Computed values

We ran OFR2 on cubic CoNiAs (space group F4̄3m, #216) and found that its density of states within about 0.4 eV of the Fermi level is 0.728 states/eV per atom.